Calculated properties

amorphous Al2O3, reaction Al-O + NH3 → Al-NH2 + H-O of one molecule with one Al-O bond, at one 1.82 Å bond picked as typical, with the attacked Al bonded to 5 O, and the leaving O to 3 Al at angles of 118° and 132° to the bond, before the molecule comes by r2SCAN+rVV10 (remark: a learned potential made the glass) => Bader charge of the attacked Al 2.51 e, Bader charge of the leaving O -1.66 e
amorphous AlN, reaction Al-N + NH3 → Al-NH2 + H-N of one molecule with one Al-N bond, at one 1.84 Å bond picked as typical, with the attacked Al bonded to 4 N, and the leaving N to 4 Al at angles of 85°, 126° and 129° to the bond, with the molecule beside it, before it reacts by r2SCAN+rVV10 (remark: a learned potential made the glass; other bonds change too) => Bader charge of the attacked Al 2.44 e, Bader charge of the leaving N -2.38 e, Bader charge of the molecule's N -1.40 e, Bader charge of the transferred H 0.40 e
amorphous Zr2Al2O7, reaction Al-O + NH3 → Al-NH2 + H-O of one molecule with one Al-O bond, at one 1.85 Å bond picked for a low transition state, with the attacked Al bonded to 5 O, and the leaving O to 1 Al and 3 Zr at angles of 91°, 101° and 110° to the bond, at the transition state by r2SCAN+rVV10 (remark: a learned potential made the glass; other bonds change too; the attacked bond doesn't fully break) => Bader charge of the attacked Al 2.51 e, Bader charge of the leaving O -1.42 e, Bader charge of the molecule's N -1.48 e, Bader charge of the transferred H 0.56 e
Al₂SiO₅ glass, reaction Al-O + H2O → Al-OH + H-O of one molecule with one Al-O bond, saddle-point configuration, one Al–O bond (1.92 Å) picked for low saddle-point energy, attacked Al bound to 5 O, leaving O shared by 3 Al, angles of 124° and 127° with this bond by r2SCAN+rVV10 (remark: a learned potential made the glass; a higher saddle may lie on the way) => Bader charge of the attacked Al 2.51 e, Bader charge of the leaving O -1.56 e, Bader charge of the molecule's O -1.40 e, Bader charge of the transferred H 0.64 e
MgAl₂O₄ glass, reaction Al-O + H2O → Al-OH + H-O of one molecule with one Al-O bond, for one 1.78 Å Al–O linkage taken as typical, its target Al having 4 bonds to O and its leaving O bridging 3 Al at 112° and 117° to the linkage, with the molecule at the site before reaction by r2SCAN+rVV10 (remark: a learned potential made the glass; other bonds change too) => Bader charge of the attacked Al 2.49 e, Bader charge of the leaving O -1.67 e, Bader charge of the molecule's O -1.42 e, Bader charge of the transferred H 0.65 e
Al₃O₃N glass, reaction Al-O + H2O → Al-OH + H-O of one molecule with one Al-O bond, at one 1.72 Å bond picked as typical, with the attacked Al bonded to 3 O and 1 N, and the leaving O to 3 Al at angles of 109° and 144° to the bond, before the molecule comes by r2SCAN+rVV10 (remark: a learned potential made the glass) => Bader charge of the attacked Al 2.46 e, Bader charge of the leaving O -1.67 e
HfAl₂O₅ glass, reaction Al-O + NH3 → Al-NH2 + H-O of one molecule with one Al-O bond, at one 1.83 Å bond picked for a low transition state and for a low product, with the attacked Al bonded to 4 O, and the leaving O to 2 Al and 1 Hf at angles of 109° and 132° to the bond, with the molecule beside it, before it reacts by r2SCAN+rVV10 (remark: a learned potential made the glass; other bonds change too) => Bader charge of the attacked Al 2.49 e, Bader charge of the leaving O -1.56 e, Bader charge of the molecule's N -1.42 e, Bader charge of the transferred H 0.47 e